DFT results

short-circuited W(110)/Hf<sub>0.5</sub>Zr<sub>0.5</sub>O<sub>2</sub>(001)/W(110) capacitor with a polar Pca2_1 film, thickness 8 cation layers, ordered alloy, bcc-W strained to the film's in-plane lattice, single domain, abrupt interfaces, cubic fluorite as the polarization reference, top interface enriched by 1/2 H per outermost cation, polarization pointing up; RPBE on r2SCAN+rVV10 geometries (remark: not checked against measurements); out-of-plane internal field E<sub>int</sub> in the film (positive if parallel to the polarization): 0.8 MV/cm
short-circuited Mo(110)/Hf<sub>0.5</sub>Zr<sub>0.5</sub>O<sub>2</sub>(001)/Mo(110) capacitor with a polar Pca2_1 film, 8 cation layers thick, ordered alloy under -2% biaxial strain, bcc Mo strained to match the film, abrupt interfaces, single domain, polarization relative to cubic fluorite; PBEsol on r2SCAN+rVV10 geometries (remark: not checked against measurements); out-of-plane internal field E<sub>int</sub> in the film (positive if parallel to the polarization): 0.4 MV/cm
short-circuited WN/wz-GaN/WN heterostructure (N-terminated electrodes, all layers (0001)-oriented), idealized single-domain stack with sharp interfaces, film of 8 cation planes, its in-plane lattice imposed on WN (NiAs prototype); self-consistent HSE06 on r2SCAN+rVV10 geometries (remark: not checked against measurements; an electrode reconstructed; a hybrid is unreliable in the metal); out-of-plane internal field E<sub>int</sub> in the film (positive if parallel to the polarization): 0.6 MV/cm
short-circuited metal-insulator-metal stack (metal: Pt(111), insulator: wurtzite AlN(0001)), 10 cation layers thick, fcc Pt strained to match the film, abrupt interfaces, single domain; TASK on r2SCAN+rVV10 geometries (remark: not checked against measurements; an electrode reconstructed); out-of-plane internal field E<sub>int</sub> in the film (positive if parallel to the polarization): 0.2 MV/cm